DFT results

When a hydroxyl's O at interstitial H (charge +1) in a-InGaZnO (In:Ga:Zn = 2:2:1) is calculated with r2SCAN ΔSCF (remark: a learned potential made the glass; without the cell's charged background, about 0.2 eV higher per unit of positive charge; some sites include a lasting rearrangement of the glass), the mean O 1s core-level binding-energy shift over 32 sites (relative to the O mean in the defect-free film) is 1.41 eV, the O 1s core-level binding energy shift relative to the O average in the defect-free film (minimum over 32 sites) is 0.70 eV, the shift in O 1s core-electron binding energy (ΔCEBE) from the O average of the film without defects, maximum of 32 sites is 2.24 eV, the O 1s BE shift vs. the defect-free film's O mean (average of the 3 sites with 2 Ga as bonded neighbors) is 1.57 eV, the O 1s core-level shift (CLS) from the mean O 1s binding energy of the defect-free film, averaged over the 3 sites with 1 Ga and 1 Zn nearest neighbours is 1.38 eV and the O 1s core-level shift (CLS) from the mean O 1s binding energy of the defect-free film, averaged over the 3 sites with 2 In and 1 Ga nearest neighbours is 1.88 eV. When an O atom (neighbours Zn at 2.03 Å (which has 5 O), In at 2.05 Å (6 O), In at 2.14 Å (4 O); 3.57 Å from the defect) at an O vacancy holding one H (charge -1; as H on metal; the missing O was bonded to 1 In, 1 Ga and 1 Zn; nearest metals Zn at 1.6 Å, In at 2.0 Å, Ga at 2.5 Å, Zn at 3.1 Å and Zn at 3.5 Å) in melt-quenched amorphous InGaZnO4 (quench rate 270 K/ps) is calculated with LAK ΔSCF on r2SCAN geometries (remark: not checked against measurements; a learned potential made the glass; it may ionize in a larger cell; metals trap two of the electrons, and in HSE06 such forms are almost never as stable as charge +1; includes a lasting rearrangement of the glass; without the cell's charged background, about 0.2 eV higher per unit of positive charge), the ΔBE(O 1s) relative to the O mean in the defect-free film is -1.54 eV. When an O atom (bonded to 1 H at 0.97 Å, 2 Hf at 2.21 to 2.26 Å and 1 Zr at 2.39 Å; bonded to the added H; 3.2 Å into the orthorhombic Hf0.5Zr0.5O2 from the interface) at interstitial H (charge +1; 4.0 Å into the orthorhombic Hf0.5Zr0.5O2 from the interface) in a stack of orthorhombic Hf0.5Zr0.5O2(100)/amorphous SiO2 stack is calculated with r2SCAN ΔSCF on HSE06 geometries (remark: atoms' shifts narrowly missed their lab check; one small model of the interface; the alloy is an ordered stand-in), the core-level O 1s binding-energy shift (relative to the mean line inside the orthorhombic Hf0.5Zr0.5O2 without the defect) is 2.22 eV. When an O atom (bonded to 3 Pt of the surface) of the adsorbed product of the step MoO2Cl2 → MoOCl2* + O* on clean Pt(111) surface (coverage 0.94 per nm²) is calculated with PBEsol ΔSCF on r2SCAN+rVV10 geometries (remark: not checked against measurements; the program warned about the relaxation's electronic state; the product may have lower forms), the O 1s binding energy shift relative to O bonded to Mo in gas-phase MoO2Cl2 (work function of the adsorbate-free surface added) is -2.36 eV. When the F-O pair (F_C–O_i) in 4H-CSi [No. 186] (4H polytype, charge +1, on the C site with 4 Si at 1.89 Å, atom: O with 2 Si at 1.64 Å and 1 F at 2.07 Å, part of the defect) is calculated with r2SCAN ΔSCF (remark: such values missed their lab check), the O 1s XPS chemical shift vs. O on the C site (q = +2) is -2.51 eV, the initial-state contribution to the O 1s core-level shift relative to substitutional O on the C site in charge state +2 is -3.45 eV and the final-state contribution to the O 1s core-level shift relative to O on the C site in charge state +2 is 0.94 eV. We ran r2SCAN ΔSCF on r2SCAN+rVV10 geometries on an O atom (bonded to H and C) of intact adsorbed acetic acid on bare InP(110) (coverage 0.68 per nm²) (remark: not checked against measurements; less sure, as electrons probably drifted into a level that the hole pulls down) and found that its binding-energy shift ΔEb of the O 1s photoemission peak, taking O attached to both H and C in gas-phase AcOH as zero is -1.36 eV and its final-state (screening) part of the O 1s shift (relative to O bonded to H and C in gaseous AcOH) is -2.28 eV. When Ir at an interstitial site (Ir_i) in monoclinic HfO2 [No. 14] (charge +3, atom: O with 1 Ir at 2.05 Å and 3 Hf at 2.13 to 2.22 Å, 2.0 Å from the defect) is calculated with HSE06 ΔSCF on r2SCAN geometries (remark: such values missed their lab check), the ΔEB(O 1s) relative to the same site in the perfect lattice is 1.58 eV and the O 1s core-level shift with respect to the site-averaged pristine bulk value is 1.32 eV. We ran r2SCAN ΔSCF on Pt at an interstitial site (Pt_i) in low quartz (O2Si) (charge +2, atom: O with 2 Si at 1.69 Å and 1 Pt at 2.00 Å, 2.0 Å from the defect) (remark: such values missed their lab check) and found that its ΔEB(O 1s) relative to the perfect crystal is 3.41 eV, its initial-state contribution to the O 1s core-level shift relative to the perfect crystal is 4.07 eV and its final-state relaxation contribution to the O 1s BE shift from the perfect-lattice value is -0.66 eV. We ran HSE06 ΔSCF on r2SCAN geometries on an O atom (neighbours In at 2.03 Å (which has 5 O), In at 2.09 Å (5 O), In at 2.19 Å (6 O); 2.68 Å from the defect) at an O vacancy (charge +2; the missing O was bonded to 3 In and 1 Ga; nearest metals Ga at 2.1 Å, In at 2.5 Å, In at 2.5 Å, In at 2.6 Å and Zn at 2.8 Å) in a-InGaZnO (In:Ga:Zn = 4:1:1) (remark: not checked against measurements; a learned potential made the glass; without the cell's charged background, about 0.2 eV higher per unit of positive charge) and found that its ΔBE(O 1s) relative to the O mean in the defect-free film is -0.12 eV. When an O atom (bonded to 2 Ge at 1.75 to 1.79 Å with an angle of 135°; 0.6 Å into the amorphous GeO2 from the interface) in a stack of Ge(111)–GeO2 interface is calculated with r2SCAN ΔSCF on HSE06 geometries (remark: atoms' shifts narrowly missed their lab check; one small model of the interface), the ΔEB(O 1s) referenced to the average line position inside the a-GeO2 layer is -1.01 eV. We ran LAK ΔSCF on r2SCAN geometries on an O atom (of a hydroxyl; neighbours In at 2.15 Å (which has 6 O), In at 2.18 Å (6 O), In at 2.54 Å (6 O); H at 0.993 Å; 0.99 Å from the defect) at interstitial H (charge +1; as a hydroxyl; nearest metals In at 2.6 Å, Zn at 2.6 Å, In at 2.7 Å, In at 2.9 Å and In at 3.0 Å) in non-crystalline In-Zn oxide of metal composition In:Zn = 1:1 (remark: a learned potential made the glass; includes a lasting rearrangement of the glass; without the cell's charged background, about 0.2 eV higher per unit of positive charge) and found that its ΔBE(O 1s) relative to the O mean in the defect-free film is 1.54 eV. We ran HSE06 ΔSCF on an O atom (bonded to 3 Hf at 2.08 to 2.13 Å; 2.1 Å from the defect's centre; 5.2 Å into the amorphous HfO2 from the interface) at an O vacancy (charge +2; 5.5 Å into the amorphous HfO2 from the interface) in a stack of amorphous HfO2 on an amorphous SiO2 substrate (remark: atoms' shifts narrowly missed their lab check; one small model of the interface) and found that its change in the same atom's O 1s binding energy on introducing the defect is 0.58 eV. When an O atom (of a hydroxyl; neighbours In at 2.28 Å (which has 6 O), In at 2.30 Å (6 O), In at 2.31 Å (6 O); H at 0.977 Å; 0.98 Å from the defect) at interstitial H (charge +1; as a hydroxyl; nearest metals In at 2.6 Å, Zn at 2.7 Å, In at 2.7 Å, Ga at 2.7 Å and In at 2.8 Å) in amorphous In-Ga-Zn oxide (In:Ga:Zn = 3:1:1) is calculated with LAK ΔSCF on r2SCAN geometries (remark: a learned potential made the glass; without the cell's charged background, about 0.2 eV higher per unit of positive charge), the ΔBE(O 1s) relative to the O mean in the defect-free film is 2.17 eV. We ran PBEsol ΔSCF on r2SCAN+rVV10 geometries on an O atom (in CO; bonded to C) of reacted Mo(CO)6 (split into C5MoO5 (on Ni and Si) and CO (on Ni)) on clean (010)-oriented NiSi surface (Pnma convention, b shorter than a and c) (coverage 0.89 per nm²) (remark: not checked against measurements; the thin slab distorts; the surface is metastable, as it has a lower form; other products may be lower) and found that its shift in oxygen 1s binding energy, referred to the vacuum level by adding the adsorbate-free surface's work function, from that of oxygen bonded to carbon in molybdenum hexacarbonyl vapor is -2.24 eV. We ran PBEsol ΔSCF on HSE06 geometries on an O atom (bonded to 3 Al at 1.77 to 1.84 Å; 3.3 Å into the amorphous Al2O3 from the interface at the N face (000-1) of GaN) in a stack of Al2O3 on GaN(0001) (remark: atoms' shifts narrowly missed their lab check; one small model of the interface; the glass has partly ordered) and found that its ΔEB(O 1s) referenced to the average line position inside the a-Al2O3 layer is -0.35 eV, its initial-state contribution to the O 1s core-level shift relative to the mean line inside the amorphous Al2O3 is -0.36 eV and its final-state contribution to the O 1s core-level shift relative to the mean line inside the amorphous Al2O3 is 0.01 eV. We ran r2SCAN ΔSCF on the In-Sb pair (In_Sn–Sb_Sn) in tetragonal rutile O2Sn (charge 0, atom: O with 1 Sb at 1.96 Å, 1 Sn at 2.06 Å and 1 In at 2.19 Å, 2.0 Å from the defect) (remark: such values missed their lab check) and found that its ΔEB(O 1s) relative to the perfect crystal is 0.05 eV, its initial-state contribution to the O 1s core-level shift relative to the perfect crystal is 0.05 eV and its final-state relaxation contribution to the O 1s BE shift from the perfect-lattice value is 0.00 eV. When an O atom (of a hydroxyl; neighbours Zn at 2.03 Å (which has 4 O), Zn at 2.12 Å (4 O), Zn at 2.13 Å (4 O); H at 0.972 Å; 0.97 Å from the defect) at interstitial H (charge +1; as a hydroxyl; nearest metals Zn at 2.5 Å, Zn at 2.5 Å, Zn at 2.5 Å, Zn at 2.9 Å and Ga at 2.9 Å) in amorphous Ga-Zn oxide (Ga:Zn = 1:2) is calculated with LAK ΔSCF on r2SCAN geometries (remark: a learned potential made the glass; without the cell's charged background, about 0.2 eV higher per unit of positive charge), the ΔBE(O 1s) relative to the O mean in the defect-free film is 1.78 eV. We ran PBEsol ΔSCF on r2SCAN geometries on N incorporated on the O sublattice (N_O) in alpha-OSn [No. 129] (charge -1, atom: O with 4 Sn at 2.17 to 2.28 Å and 1 N at 2.77 Å, 2.8 Å from the defect) (remark: such values missed their lab check) and found that its ΔEB(O 1s) relative to the perfect crystal is -0.29 eV. When the O-O pair (O_i–O_i) in β-Ga2O3 [No. 12] (charge 0, on the O site with 3 Ga at 1.84 to 1.94 Å, atom: O with 1 O at 1.47 Å and 1 Ga at 1.89 Å, part of the defect) is calculated with r2SCAN ΔSCF (remark: such values missed their lab check), the O 1s core-level shift with respect to the site-averaged pristine bulk value is 1.23 eV, the initial-state contribution to the O 1s core-level shift relative to the average over O sites in the perfect crystal is 1.15 eV and the final-state contribution to the O 1s core-level shift relative to the average over O sites in the perfect crystal is 0.08 eV. We ran HSE06 ΔSCF on r2SCAN geometries on the O atom (of those within 4 Å) whose 1s level changes most at interstitial H (charge -1) in amorphous In-Ga-Zn oxide (In:Ga:Zn = 1:3:6) (remark: not checked against measurements; a learned potential made the glass; without the cell's charged background, about 0.2 eV higher per unit of positive charge; some sites include a lasting rearrangement of the glass; most sites probably have a lower form) and found that its mean O 1s core-level binding-energy shift over 16 sites (relative to the O mean in the defect-free film) is -0.19 eV, its O 1s core-level binding energy shift relative to the O average in the defect-free film (minimum over 16 sites) is -0.94 eV, its shift in O 1s core-electron binding energy (ΔCEBE) from the O average of the film without defects, maximum of 16 sites is 0.80 eV, its O 1s core-level shift (CLS) from the mean O 1s binding energy of the defect-free film, averaged over the 3 sites with 2 Ga and 1 Zn nearest neighbours is 0.07 eV, its O 1s core-level shift (CLS) from the mean O 1s binding energy of the defect-free film, averaged over the 5 sites with 1 Ga and 2 Zn nearest neighbours is -0.48 eV and its O 1s core-level shift (CLS) from the mean O 1s binding energy of the defect-free film, averaged over the 3 sites with 1 Ga and 3 Zn nearest neighbours is 0.15 eV. We ran r2SCAN ΔSCF on HSE06 geometries on an O atom (bonded to 2 Si at 1.61 to 1.63 Å with an angle of 147°; 2.6 Å into the amorphous SiO2 from the Si/SiO2 interface at the channel's lower face) in a stack of ZrO2/SiO2/(001) Si heterostructure (remark: atoms' shifts narrowly missed their lab check; one small model of the interface) and found that its O 1s CLS (ref. mean BE inside a-SiO2 on the upper channel surface) is -0.02 eV. When an O atom (bonded to H and O, and to Mg of the surface; donating an H bond to O; one of 2 alike) of intact adsorbed H2O2 on bare MgO(100) (coverage 0.71 per nm²) is calculated with r2SCAN ΔSCF on r2SCAN+rVV10 geometries (remark: not checked against measurements; less sure, as electrons probably drifted into a level that the hole pulls down), the O 1s core-electron binding energy shift (ΔCEBE) from the O with bonded neighbours H and O in H2O2 vapour is -3.22 eV and the final-state (screening) part of the O 1s shift (relative to O bonded to H and O in gaseous H2O2) is -2.27 eV. When an O atom (bonded to 1 H at 0.97 Å and 2 In at 2.17 to 2.18 Å; bonded to the added H; 5.6 Å into the amorphous In2O3 from the interface) at an O vacancy with added 2 H (charge +4; 2.1 Å into the amorphous In2O3 from the interface) in a stack of amorphous HfO2 on amorphous In2O3 is calculated with HSE06 ΔSCF (remark: atoms' shifts narrowly missed their lab check; one small model of the interface; the passivant doesn't stay bonded at the defect), the oxygen 1s binding energy minus its average over the interior of the amorphous In2O3 lacking the defect is 2.58 eV. We ran PBEsol ΔSCF on HSE06 geometries on an O atom (bonded to 2 Si at 1.63 to 1.64 Å with an angle of 141°; 0.4 Å into the Si from the interface) in a stack of compressively strained SiO2/Si(001) (1.5% biaxial) (remark: atoms' shifts narrowly missed their lab check; one small model of the interface; includes this model's interface dipole) and found that its ΔEB(O 1s) referenced to the average line position inside the a-SiO2 layer is -1.44 eV, its initial-state contribution to the O 1s core-level shift relative to the mean line inside the amorphous SiO2 is -0.02 eV and its final-state contribution to the O 1s core-level shift relative to the mean line inside the amorphous SiO2 is -1.42 eV.